We ran transition-state theory on ωB97M-V//r2SCAN+rVV10 on the reaction BuSH → SBu* + H* (by S-H scission; BuSH = butanethiol) on amorphous WO3 with 4.1 OH per nm² (a model of tungsten's native oxide) (1.46 nm² cell, gas at 10 Pa) (remark: r2SCAN+rVV10 missed its lab check on sticking probabilities; one patch of a glass that a learned potential made; the product can fall back, so it assumes a further step that takes 1 s; with estimated vibrations) and found that its lg(r_net / s⁻¹) per site, competing pathways excluded, T = 150 °C is -10.7, its lg(r_net / s⁻¹) per site, competing pathways excluded, T = 250 °C is -11.2, its lg(r_net / s⁻¹) per site, competing pathways excluded, T = 350 °C is -11.6 and its lg(r_net / s⁻¹) per site, competing pathways excluded, T = 450 °C is -11.8.